* 6-atom W nucleus on an Ag(111) substrate, unreacted with the surface: DFT (PBEsol) (remark: the same calculation in r2SCAN+rVV10 missed its lab check; rests on an intact structure that is metastable against reacting with the surface) energy of the heaped or upright form less the flat-lying form -0.95 eV
* P/h-BN (one atom on a pristine free-standing monolayer): r2SCAN+rVV10 (remark: barely checked against measurements) E_ads at the preferred site (vs. isolated atom, > 0 if bound) 0.14 eV
* hafnium germanide Hf2Ge (I4/mcm, no. 140), r2SCAN-optimized geometry: PBEsol + Boltzmann transport with a constant relaxation time (remark: the same calculation in r2SCAN missed its lab check on Hall coefficients for a constant mean free path; so anisotropic that a polycrystal's value can lie far from the mean) ordinary Hall coefficient R0 at 295 K in a weak field parallel to a (negative for electron-like carriers) 2.83 ×10⁻¹⁰ m³/C, low-field ordinary Hall coefficient RH at 295 K for B ∥ c 18.9 ×10⁻¹⁰ m³/C, directional mean of the ordinary Hall coefficient for ωcτ ≪ 1 at 295 K (RH < 0 for electrons) 8.20 ×10⁻¹⁰ m³/C
* InGaZnO4 quenched into the amorphous state at 3 K ps⁻¹, Zn atom (bonded to 4 O; 2.26 Å from the defect) at interstitial H (charge +1; as a hydroxyl; nearest metals Zn at 2.3 Å, Ga at 2.4 Å, Zn at 2.4 Å, In at 2.6 Å and Zn at 2.7 Å): DFT (r2SCAN) (remark: not checked against measurements; a learned potential made the glass; without the cell's charged background, about 0.2 eV higher per unit of positive charge; with the core hole its sign may differ) Zn 1s binding energy shift in the initial-state approximation, relative to the Zn mean in the pristine film -0.47 eV, Zn 1s binding energy shift without final-state effects, relative to the same atom in the absence of the defect 0.13 eV
* gaseous FeI(CO), name: carbonyliodoiron: ωB97X-D3(BJ) Hirshfeld charge q(Fe) 0.31 e, Hirshfeld charge q(I) -0.29 e, Hirshfeld charge on the CO ligand -0.01 e, Hirshfeld atomic spin population of iron 3.11, Hirshfeld atomic spin population of iodine 0.02, Hirshfeld spin on the bound CO -0.13
* amorphous MoO3 with 4.1 OH/nm² (model of the native oxide on Mo), reaction EtOH → OEt* + H* (by O-H scission; EtOH = ethanol), supercell area 1.46 nm², p_gas = 10 Pa: transition-state theory on HSE06-D3(BJ)//r2SCAN+rVV10 (remark: r2SCAN+rVV10 missed its lab check on sticking probabilities; a lower path may exist; one patch of a glass that a learned potential made; with estimated vibrations) log10 of the forward rate constant from the adsorbed state (s⁻¹) at 250 °C 1.5
* amorphous SiOₓ with x = 1.75 (modelled as Si40O70), one Ar atom, at one cell's bottleneck, in a ring of 7 Si and 7 O atoms, centred 1.89 Å from the nearest atom of the undisturbed glass, closest contact Ar to O 2.57 Å: PBE0-D3(BJ) on r2SCAN+rVV10 geometries (remark: not checked against measurements; the glass is a bond-switching model) overall permeation barrier along the optimal minimum-energy path (MEP) through the glass, referenced to the isolated gas species 1.64 eV, diffusion barrier (highest point on the lowest-barrier path through the glass, relative to the lowest-energy site) 1.87 eV
* bare tungsten(110), reaction HfCl4 → HfCl3* + Cl* at a full inhibitor layer of 1,3-diisopropylimidazol-2-ylidene (bound by IiPr → C9H15N2* + ½ H2; 1.3 per nm²), simulation cell cross-section 1.48 nm²: optB88-vdW//r2SCAN+rVV10 (remark: not checked against measurements) transition-state energy referenced to the reactants at infinite separation -2.12 eV, Ea from the adsorbed state 0.03 eV, ETS(inhibited) − ETS(uninhibited), each at its best site 0.32 eV, final-state energy with products adsorbed, relative to reactants at infinite separation -2.29 eV
* polar orthorhombic (Pca21) ZrO2 with Ge on 6.25% of the cation sites, (111) film at 0% biaxial strain, one quasi-random Zr30Ge2O64 cell: DFT (PBEsol) (remark: not checked against measurements) unit-cell edge length a 5.288 angstrom, b-axis length 5.023 angstrom, c-axis lattice parameter 5.050 angstrom
* ThCr2Si2-type ScCo2Si2: DFT (r2SCAN) (remark: not checked against measurements) SF, summed over both spins 21.2 Å⁻², ⟨vF⟩ 5.05 ×10⁵ m/s, Fermi-level DOS per atom 0.410 states/(eV atom)
* gallium arsenide GaAs (F-43m, no. 216), (111)[-1-12] shear loading, all other σij = 0: RPBE (remark: not checked against measurements) engineering shear strain γm corresponding to the stress maximum 28 %
* Si(111) with a monolayer of Cl in on-top sites (one per top-layer Si), recoil ejection of Cl from the surface, kick 25° from the outward normal at a random open azimuth to the Cl atom, which has 1 Cl-Si bond to the surface and is outermost, 1.15 nm² cell at 0 K: r2SCAN+rVV10 on r2SCAN geometries (remark: the same calculation in r2SCAN missed its lab check on differences between elements' cohesive energies) E_removal (neutral Cl to infinite separation, unrelaxed) 4.17 eV
* gas-phase reaction CoHBr → Co + HBr: r2SCAN-D4//PBE0-D3(BJ) (remark: not checked against measurements) reaction enthalpy at 298 K 228.5 kJ mol⁻¹
* Mo (Im-3m, no. 229), Sb_Mo at the unstable stacking fault along the 1/2[11-1] slip path on (112): DFT (r2SCAN) (remark: not checked against measurements) E_seg at the site nearest the fault plane, negative for binding -0.968 eV
* gas-phase reaction cyclo[C(CH(CH3)2)CH2CH2CH(CH3)CH2CH] → cyclo[C(CH(CH3)2)CHCH2CH(CH3)CHCH] + H2: optB88-vdW//PBE0-D3(BJ) (remark: not checked against measurements) reaction enthalpy at 298 K 97.5 kJ mol⁻¹
* (0001) surface of wurtzite CoO bearing 5.7 bridging OH groups per square nanometre, representing cobalt native oxide, reaction Ru(tmm)(CO)3 → Ru(tmm)(CO)2* + CO (Ru(tmm)(CO)3 = tricarbonyl(trimethylenemethane)ruthenium), simulation cell cross-section 1.40 nm²: r2SCAN+rVV10 atoms-in-molecules (AIM) charge of the reacting O atom at the transition state -1.24 e, atoms-in-molecules (AIM) charge of the reacting Ru atom at the transition state 0.84 e, atoms-in-molecules (AIM) charge of the reacting C atom at the transition state 0.95 e